First-principles data

We ran HISS on a V_N–F complex near the Al2O3/GaN(0001) interface (4.1 Å deep in GaN, interface 1, Ga-face (0001) GaN/Al2O3) (remark: one site in one model; shallow levels aren't counted) and found that its stable charge state q at EF = EV (GaN) is 2 e and its q (EF at GaN CBM) is 0.00 e.
When an N vacancy near the interface of Si3N4 on the polar faces of GaN (1.2 Å into the amorphous Si3N4 from interface 1, the Ga face, (0001), of GaN against Si3N4) is calculated with HISS (remark: one site in one model; shallow levels aren't counted), the stable charge state q at EF = EV (GaN) is 3 e and the q (EF at GaN CBM) is -1 e.
When a near-interface interstitial O atom in the SiO2-on-GaN(1-100) stack (5.4 Å into the GaN from interface 1, bonded to 4 Ga at charge +2, bonded to 1 Ga + 1 N at charge 0) is calculated with HSE06 (remark: one site in one model; shallow levels aren't counted; includes a wider rearrangement of the stack; the defect moves or rebonds away from this site), the stable charge state q at EF = EV (GaN) is 2 e and the q (EF at GaN CBM) is 0.00 e.